First-principles data

Formula, Space group, System, Method, Remark, Result
a-Ta2O5 with OH coverage of 4.7 nm⁻², -, "surface O atom (bonded to 2 Ta, and to Al of the adsorbate; 2.5 Å below the adsorbate-free surface's top heavy atom) beside the adsorbed product of the step O-H* + O-AlMe2* → (O)2AlMe* + CH4 (earlier: AlMe3 monomer binds at O-H and loses Me as CH4), coverage 0.79 per nm²", r2SCAN on r2SCAN+rVV10 geometries, "one small patch, and a learned potential made the glass; the surface is metastable, as it has a lower form; the product may have lower forms", "ground-state Bader charge of O -1.31 e; final-state partial charge on O from Bader analysis, including the charge of the core hole -0.79 e"
HfZrO4, Pc, "Sr on Hf's site next to W on Hf's site, polar orthorhombic phase, Hf and Zr in alternate (001) planes, charge +1, spin 1/2, about C1 symmetry, nucleus: Zr with 7 O at 2.03 to 2.29 Å, 4.02 Å from the atom with the most spin", DD-PBE0 on HSE06 geometries, this charge is never the stable one, ⁹¹Zr quadrupole coupling constant CQ 22.1 MHz; site spin magnetisation (Voronoi-cell integration) 0.009 electrons
fifth transition state in the aqueous cleavage of the Si-N bond of Si(NH2)2(OH)-N(SiH3)2 (a cluster model of silicon nitride) by H2F3⁻, -, "3 further explicit waters, etchant at 1 mol/L, associative path; at this point: H transfer", B3LYP-D4/C-PCM, -, Si(central)–N(leaving) bond length 2.040 Å; abs(ν_imag) 943 cm^-1
gas-phase reaction MoOCl4 + Si(OOH)(OSiH3)3 → Mo(OOSi(OSiH3)3)(OH)Cl4, -, second reactant: a molecular model of a hydroperoxide; surface modeled: silica, r2SCAN-D4//ωB97X-D3(BJ), "not checked against measurements; the new group bends back onto the metal, which a surface may not allow", heat of reaction ΔH at 298 K 9.4 kJ/mol
the aqueous cleavage of the Si-N bond of Si(NH2)2(OH)-N(SiH3)2 (a cluster model of silicon nitride) by water (helped by NH3), -, "3 further explicit waters, etchant at 1 mol/L, associative path", r2SCAN-D4/SMD//B3LYP-D4, "this method missed its lab check; the change with temperature is unreliable; probably overstates the barrier, as another protonated group would leave first; ωB97M-V's Si-N barriers are far below those from measured etch rates", log10 of the per-bond transition state theory rate in s⁻¹ at 80 °C in 1 M etchant 1.2
hexagonal GaN, -, "In_{Ga}–Li_{Ga} pair, charge 0, spin 1, about C1 symmetry", r2SCAN on HSE06 geometries, -, N↑ − N↓ summed over all Ga atoms -0.05 electrons; N↑ − N↓ summed over all In atoms 0.00 electrons; N↑ − N↓ summed over all Li atoms 0.04 electrons; N↑ − N↓ summed over all N atoms 2.01 electrons
adsorbate-free Ge(100) with buckled Ge-Ge dimers in a p(2×2) arrangement, -, "F atom (bonded to W; one of 5 alike) of intact adsorbed WF6, coverage 0.78 per nm²", r2SCAN on r2SCAN+rVV10 geometries, "partly dissociated, with a bond stretched by over 18%", ground-state Bader charge of F -0.62 e; full span of initial-state F 1s XPS shifts within the set of like atoms (highest − lowest) 0.45 eV
F-terminated m-HfO2(-111) (18.3 F nm⁻²), -, "etch step HCl(g) → Cl (on 1 Hf) + H (on 1 O), with the surface's Hf-F and Hf-F formed, and O-Hf and Hf-F parted (HCl splitting its H-Cl bond, starting over Hf and O), 1.31 nm² cell", r2SCAN+rVV10, "the surface is metastable, as it has a lower form", ZPVE correction to the adsorption energy before reaction 0.06 eV; ZPE correction to the reaction energy (separated reactants → product) 0.14 eV
gas-phase dissociative electron attachment e⁻ + SbMe2(OSiMe3) → SbMe(OSiMe3)⁻ + CH3, -, -, PBE0-D3(BJ)//ωB97X-D3(BJ), not checked against measurements, "Eth (thermochemical, 0 K) 1.42 eV"
amorphous In-Zn mixed oxide with a molar In-to-Zn ratio of 2:1, -, "O atom (bonded to 2 In and 2 Zn; 3.63 Å from the defect) at interstitial H (charge +1; as a hydroxyl; nearest metals Zn at 2.4 Å, In at 2.6 Å, In at 2.8 Å, In at 2.9 Å and In at 3.0 Å)", r²SCAN, "not checked against measurements; a learned potential made the glass; the structure isn't a minimum in HSE06; without the cell's charged background, about 0.2 eV higher per unit of positive charge; with the core hole its sign may differ", initial-state contribution to the O 1s binding energy shift from the average over O atoms in the defect-free film 0.68 eV; initial-state ΔBE(O 1s) vs. the same atom without the defect 0.04 eV
fluorinated wurtzite-phase ZnO(10-10) carrying 11.9 F/nm², -, "Al atom (in C2H6Al; bonded to 2 C, and to F and O of the surface) of reacted AlMe2Cl (split into C2H6Al (on F, O and Zn) and Cl (on Zn)), coverage 0.75 per nm²", r2SCAN on r2SCAN+rVV10 geometries, "the surface is metastable, as it has a lower form; other products may be lower", "ground-state Bader charge of Al 2.39 e; final-state partial charge on Al from Bader analysis, including the charge of the core hole 2.60 e; number of electrons gained by the adsorbate on core-hole formation from Bader analysis, which overestimates the charge transfer 0.32"
Nb4N3, I4/mmm, "Si migration by the vacancy mechanism, on Nb's site, paired with a vacancy of Nb", optB86b-vdW on r2SCAN geometries, not checked against measurements, "Eb(solute–vacancy), with Eb > 0 for attraction 0.64 eV"
cubic Y2O3, -, "Ge_{Y}–Hf_{Y} pair, in its lowest form at each charge", r²SCAN, not checked against measurements, "relaxation volume at charge -2, Fermi level at the top of the valence band 4.1 Å^3; relaxation volume ΔV_rel of the -2 charge state, Fermi energy at the conduction band edge -4.6 Å^3; lowest (most negative or least positive) strain derivative of the formation energy among defect orientations, (001) biaxial tension, charge state -2, Fermi level at the valence band maximum -106 meV/%; maximum dE_f/dε over defect orientations for biaxial tensile strain in the (001) plane, q = -2, EF at the VBM 7 meV/%; strain derivative of the defect formation energy for uniaxial stress along [110] (tensile strain positive), charge state -2, EF at the VBM, minimum over defect orientations -56 meV/%; formation energy change per unit tensile strain under [110] uniaxial stress, highest value over orientations, q = -2, EF at the valence band maximum 55 meV/%"
excess oxygen atom in a-Ni50Zr50, -, "in one cell, at the highest saddle of the easiest endless path, with nearby atoms Ni 1.92, Zr 2.06, Zr 2.10, Zr 2.17 Å away, without zero-point energy", PBEsol on rescaled r2SCAN geometries, "not checked against measurements; a site's energy may be too low, if the glass itself settled; a most stable site has a host atom moved to another place, and a lower one may have been missed; for H in metallic glasses such barriers are mostly above the measured ones; a learned potential made the glass", energy barrier to diffusion E_diff 1.88 eV
near-interfacial C_i defect in the SiO2-on-4H-SiC(1-100) structure, -, "1.2 Å into the amorphous SiO2 from interface 2, bonded to 1 C + 3 Si at charge +2, bonded to 4 Si at charge -2", HSE, one site in one model; the defect moves or rebonds away from this site, "total spin magnetization in charge state -1 1 Bohr magnetons; shortest bond distance from the C atom, to a neighbouring Si, charge state -1 1.843 Å; intrinsic atomic orbital (IAO) partial charge of C in charge state -1 -1.10 e; highest Hirshfeld atomic spin density, on C, q = -1 0.55 Bohr magnetons"
H_i in a-In-Si-Zn-O (In:Si:Zn = 3:1:2), -, "charge 0, with H bonded to Zn at 1.73 Å, Zn at 1.87 Å, and 2.19 Å from the nearest O", r²SCAN, a learned potential made the glass, QTAIM charge of H -0.13 e
"scandium-doped, cation-deficient Zn0.67Mg0.33O, hexagonal BN-like polymorph with planarity enforced, 8.33% dopant and 4.17% compensating vacancies on cation sites", -, "stress-free, one quasi-random Zn26Mg16Sc4O48 cell", GGA-PBEsol, not checked against measurements, energy above the wurtzite phase 1.6 meV per formula unit
Ga vacancy near the interface of a HfO2 layer on a GaAs(110) substrate, -, "7.1 Å into the GaAs from interface 2, the lower (110) face of GaAs against HfO2, at a site bonded to 4 As, Fermi level at the VBM of GaAs, against α-Ga", HISS, one site in one model; a hybrid's energy for a metal is a doubtful reference; not checked against measurements, "ΔEf, charge state -1 4.82 eV; ΔEf, charge state -2 5.40 eV; ΔEf, charge state -3 6.29 eV"
3C-SiC, F-43m, "B on Si's site, net spin 1 μB at charge 0 and 0 μB at charge -1", HSE, from an extrapolated curve; such values missed their lab check, "E_rel (q = 0, from the q = -1 geometry) 0.63 eV; S (q = 0, from the q = -1 geometry) 14"
O_i in a-In-Ga-O (In:Ga = 1:5), -, "at a site where it rests at charge 0 as a peroxide ion, with O bonded to Ga at 1.86 Å, Ga at 2.35 Å, and O bonded to Ga at 2.04 Å, Ga at 2.19 Å, In at 2.32 Å", HSE, "a learned potential made the glass; not checked against measurements, and a related check on crystals missed; the RPA puts such levels lower in energy; one site in one model; includes a lasting rearrangement of the glass", (0/−2) defect level below the bottom of the conduction band 1.37 eV
a 4-atom Nb cluster on bare GaAs(110), -, "lowest form found, unreacted with the surface", r2SCAN+rVV10, "this method missed its lab check; an atom lies within the surface; a much lower form counts as reacted only by a slightly stretched bond; a larger cell may hold a lower, longer shape; rests on an intact structure that is metastable against reacting with the surface; the flat form isn't level", ΔE for detaching one adatom to infinite separation on the surface -0.17 eV
unpassivated (0001) face of hexagonal La2O3, -, "ordered monolayer of the carboxylic acid C5H10O2 (R-COOH → RCOO* + H*, R = butyl, H* on a surface anion), 4.99 molecules per nm², 2 per cell", r2SCAN+rVV10 on rev-vdW-DF2 geometries, not checked against measurements; includes a rearrangement of the surface, grafting energy per molecule from the vapour onto the ungrafted surface (favourable when negative) -2.31 eV
α-cristobalite SiO2(101) with 4.9 single silanols per nm², -, "adsorbed product of the step O-InMe2* → O-In(CH2)* + CH4 (earlier: InMe3 binds at O-H and loses Me as CH4), coverage 0.61 per nm²", r2SCAN on r2SCAN+rVV10 geometries, the product may have lower forms, change in vacuum level on adsorption (after minus before) 0.15 eV
rock-salt PbSe, Fm-3m, P on Se's site, DD-RSH-CAM, this method missed its lab check, highest stable charge q 0.00 e; lowest stable charge state -1 e
zircon-type HfSiO4, -, Cu_{Si} center, r2SCAN with HSE06 band edges, such peaks were too low in GaN; this method missed its lab check on levels, emission peak energy for radiative electron capture in charge state -1 3.12 eV
bare β-Si3N4(0001), -, "Si atom (in Cl4Si2; bonded to Cl and Si, and to 3 N of the surface) of reacted Si2Cl6 (split into Cl4Si2 (on N and Si) and 2 × Cl (on Si)), coverage 0.67 per nm²", PBEsol ΔSCF on r2SCAN+rVV10 geometries, "its lab check passed, but had no case like this; the surface is metastable, as it has a lower form; other products may be lower", "EB(Si 2p3/2) (adsorbate-free surface E_vac = 0, calibrated to one experimental line) 108.26 eV; Si 2p3/2 core-level shift with respect to the substrate line 1.53 eV"
monoclinic ZrO2, -, "O_{i} center, net spin 0 μB at charge 0 and 1 μB at charge -1", r²SCAN, one charge is never the lowest (negative U), configuration-coordinate difference ΔQ between the q = 0 and q = -1 equilibrium geometries 5.85 amu^½ Å; largest atomic displacement between the 0 and -1 charge states 0.99 Å
first-order saddle point on the gas-phase protolysis pathway from RuO(NH2)F3 + NH3 to RuO(NH2)2F2 + HF, -, singlet path, ωB97X-D3(BJ), -, imaginary-mode wavenumber (magnitude) 592 cm^-1; total Hirshfeld charge of the reactant 1 fragment -0.14 e
anatase (TiO2), -, "Mn_{Ti} center, charge +1, spin 2, about Cs symmetry, nucleus: O with 1 Mn at 1.88 Å and 2 Ti at 1.95 to 2.02 Å, 1.88 Å from the atom with the most spin, mean of 2 alike", PBEsol on HSE06 geometries, "a lower, rearranged state exists; a state with opposed spins is lower; the ground state is unsure; not a gapped ground state in this method", a_iso(¹⁷O) -2.13 MHz; A_dip(¹⁷O) (A∥ = A_iso + 2A_dip) -4.64 MHz; ¹⁷O NQCC -2.76 MHz; site spin magnetisation (Voronoi-cell integration) 0.138 electrons
SiH2I2* dissociation into SiH2I* and I* on Si-terminated NbSi2(10-12) with 6.5 preadsorbed Br atoms per nm², -, 1.53 nm² cell, r2SCAN+rVV10//rev-vdW-DF2, "the same calculation in rev-vdW-DF2 missed its lab check on clean surfaces' barriers; the surface itself rearranges; the layer rearranges into a higher form than its reference, and a lower one may exist; the barrier may be too low, as DFT didn't follow the whole path; it binds differently on the clean surface", "transition-state destabilization relative to the clean surface, both energies referenced to the gas (positive = less stable) 2.93 eV"
rock salt Al0.75Sc0.25N with Mg on 8.33% of the cation sites and Hf on 8.33% of the cation sites, -, "stress-free, one quasi-random Al28Sc12Hf4Mg4N48 cell", r2SCAN+rVV10, -, Al effective coordination number 5.8; average bond length of Al 2.072 Å; Sc effective coordination number 5.9; average bond length of Sc 2.171 Å; Mg effective coordination number 5.9; average bond length of Mg 2.181 Å
an extra Y atom in amorphous TiN, -, "relaxed from the largest voids, mean over sites", PBEsol on r2SCAN geometries, "not checked against measurements; a learned potential made the glass; an estimate, as the glass settled further at some sites", insertion energy relative to bulk Y -0.80 eV